DFT results

At the ωB97M-V//r2SCAN+rVV10 level, the reaction C2H2N3* + H2O → triazole + OH* at a full inhibitor layer of 1,2,4-triazole (bound by triazole + OH* → C2H2N3* + H2O; 3.4 per nm²) on amorphous SiO2 with 4.1×10¹⁴ OH/cm² (lateral cell area: 1.45 nm²) (remark: r2SCAN+rVV10 missed its lab check on layers' densities and losses; one patch of a glass that a learned potential made; the slab has a lower form) shows a barrier height measured from the adsorbed state of 0.39 eV, a transition-state energy relative to the separated reactants of -0.19 eV, a reaction energy with the products still adsorbed, referenced to the separated reactants of -0.98 eV, an overall reaction energy, separated reactants to separated products of -0.27 eV and a by-product desorption energy of 0.71 eV. At the HSE06-D3(BJ)//r2SCAN+rVV10 level, the reaction H* + H* → H2(g) (recombinative desorption) at neighbouring atoms of two dimers in one row (Si-H and Si-H) on Si(001)-(2×1)-H surface (2.36 nm² slab cell) (remark: r2SCAN+rVV10 missed its lab check on barriers) shows an activation energy of 2.31 eV, a reverse reaction barrier relative to the adsorbed product state of 0.06 eV and an overall kinetic barrier for reaction and desorption (largest cumulative climb between any state and a later one) of 2.33 eV.